DFT results

We ran DFT-r2SCAN on Mg4HfZrFe2Rh8 (space group I4/mmm, #139) (remark: doubtful: it includes the strain energy of another functional's geometry) and found that its energy of mixing from Mg2ZrFeRh4 and Mg2HfFeRh4 in the P4/mmm structure is 0.276 meV/atom.